Ta3SeI4Br3 in P6_3mc by r²SCAN+rVV10 → density 7.15 g/cm^3, energy relative to competing phases -6 meV atom⁻¹, E_coh per atom 4.26 eV per atom
ruthenia in I-42d by DFT (r2SCAN) → density 4.83 g/cm^3, energy relative to competing phases 537 meV atom⁻¹, E_coh per atom 4.65 eV per atom, D(EF) 0.28 per eV per atom; vs experiment: RuO2 (P42/mnm): cohesive energy 5.02 eV per atom (heats of formation); RuO2 (tetragonal, P42/mnm): density 6.97 g/cm³ (relative density)
Cs2O in I4/m by r²SCAN+rVV10 → density 4.17 g/cm^3, energy relative to competing phases 64 meV atom⁻¹, E_coh per atom 2.60 eV per atom; vs experiment: Cs2O (R-3m): cohesive energy 2.58 eV per atom (heats of formation); Cs2O (hexagonal, R-3m): density 4.65 g/cm³ (298 K)
Zn3Ir2Ru2Mo3 in C2/m by DFT (r2SCAN) → density 12.43 g/cm^3, E_coh per atom 4.97 eV per atom, D(EF) 0.584 per eV per atom
pure-silica chabazite (SiO2) in R-3m by DFT (r2SCAN) → density 1.51 g/cm^3, energy relative to competing phases 21 meV atom⁻¹, E_coh per atom 6.45 eV per atom; vs experiment: SiO2 (amorphous): cohesive energy 1851.5 kJ/mol (298 K, enthalpy of atomisation from thermochemical data); SiO2 (amorphous, fused quartz): density 2200 kg/m³, or 2.2 g/cm³ (298 K)
rocksalt hafnium(III) nitride by DFT (r2SCAN) → density 13.82 g/cm^3, energy relative to competing phases 38 meV atom⁻¹, E_coh per atom 7.52 eV per atom, D(EF) 0.30 per eV per atom; vs experiment: density 14 g/cm³, cohesive energy 371 kcal/mol
CsZr3CoP2Se2 in P3m1 by DFT (r2SCAN) → density 5.97 g/cm^3, E_coh per atom 5.23 eV per atom, D(EF) 0.197 per eV per atom
Sr2BaO3 in P-3m1 by DFT (r2SCAN) → density 5.40 g/cm^3, energy relative to competing phases 20 meV atom⁻¹, E_coh per atom 5.24 eV per atom
PaCu2KSe4 in Cm by DFT (r2SCAN) → density 5.35 g/cm^3, E_coh per atom 4.27 eV per atom
ZrHf2CN2 in C2/c by DFT (r2SCAN) → density 11.19 g/cm^3, energy relative to competing phases 13 meV atom⁻¹, E_coh per atom 7.62 eV per atom, D(EF) 0.24 per eV per atom
ordered Ta4Se0.5S0.5 in Cm by DFT (r2SCAN) → density 14.24 g/cm^3, energy relative to competing phases 76 meV atom⁻¹, E_coh per atom 7.22 eV per atom, D(EF) 0.73 per eV per atom
SnMg2P2 in P-3m1 by r²SCAN+rVV10 → density 3.51 g/cm^3, E_coh per atom 3.28 eV per atom
MoGa31Sn7Sb16Te8Se in Cm by r²SCAN+rVV10 → density 5.50 g/cm^3, energy relative to competing phases 92 meV atom⁻¹, E_coh per atom 3.14 eV per atom, D(EF) 0.06 per eV per atom
pyrochlore samarium digermanate by DFT (r2SCAN) → density 7.27 g/cm^3, energy relative to competing phases 30 meV atom⁻¹
NaTiSe4 in P21/c by DFT (r2SCAN) → density 4.31 g/cm^3, energy relative to competing phases 1 meV atom⁻¹, E_coh per atom 3.65 eV per atom
IrZnSr2O6 in I4/m by r²SCAN+rVV10 → density 7.19 g/cm^3, energy relative to competing phases -35 meV atom⁻¹, E_coh per atom 5.09 eV per atom
RaGe4O9 in Pna2_1 by DFT (r2SCAN) → density 5.53 g/cm^3, energy relative to competing phases 14 meV atom⁻¹, E_coh per atom 5.11 eV per atom
La3Li3Sb4 in I-43d by DFT (r2SCAN) → density 6.02 g/cm^3, energy relative to competing phases 190 meV atom⁻¹, E_coh per atom 3.72 eV per atom
PdTeSe in P3m1 by r²SCAN+rVV10 → density 7.87 g/cm^3, energy relative to competing phases -4 meV atom⁻¹, E_coh per atom 3.54 eV per atom, D(EF) 0.43 per eV per atom
tin sesquiselenide in C2/m by r²SCAN+rVV10 → density 5.87 g/cm^3, E_coh per atom 3.42 eV per atom, D(EF) 0.403 per eV per atom
Ti3In2O7 in P2_1/m by rev-vdW-DF2 → density 4.68 g/cm^3, energy relative to competing phases 45 meV atom⁻¹
CdLi2SiSe4 in Pnma by DFT (r2SCAN) → density 3.93 g/cm^3, energy relative to competing phases 33 meV atom⁻¹, E_coh per atom 3.32 eV per atom
bismuth disulfide in C2/m by r²SCAN+rVV10 → density 6.27 g/cm^3, energy relative to competing phases 35 meV atom⁻¹, E_coh per atom 3.24 eV per atom
Ruddlesden-Popper dibarium stannate in I4/mmm by DFT (r2SCAN) → density 6.60 g/cm^3, energy relative to competing phases -30 meV atom⁻¹, E_coh per atom 5.28 eV per atom; vs experiment: Ba2SnO4 (I4/mmm): density 6.4 g/cm³ (nanostructure, experimental, nanocrystalline powder, hydrostatic in toluene)
W3Ta5La4CsO28 in P1 by DFT (r2SCAN) → density 5.91 g/cm^3, energy relative to competing phases 136 meV atom⁻¹, E_coh per atom 6.89 eV per atom
thallium metaniobate in P2_1/c by r²SCAN+rVV10 → density 7.65 g/cm^3, energy relative to competing phases 11 meV atom⁻¹, E_coh per atom 5.88 eV per atom
InMg2LiO4 in P4/mmm by r²SCAN+rVV10 → density 4.94 g/cm^3, E_coh per atom 4.85 eV per atom
Zr6AgP3S6 in P-31m by DFT (r2SCAN) → density 4.61 g/cm^3, energy relative to competing phases 47 meV atom⁻¹, E_coh per atom 5.60 eV per atom, D(EF) 0.38 per eV per atom
Au7Hf in Fm-3m by DFT (r2SCAN) → density 17.98 g/cm^3, E_coh per atom 3.86 eV per atom, D(EF) 0.535 per eV per atom
Mo3Rh2O12 in R-3 by r²SCAN+U → density 3.98 g/cm^3, energy relative to competing phases 30 meV atom⁻¹
Ta2Si3As in P4/nmm by DFT (r2SCAN) → density 9.16 g/cm^3, energy relative to competing phases 59 meV atom⁻¹, E_coh per atom 5.91 eV per atom, D(EF) 0.29 per eV per atom
IrBi7Ag8Cs16Br48 in I4/m by HSEsol → density 5.12 g/cm^3, energy relative to competing phases 3 meV atom⁻¹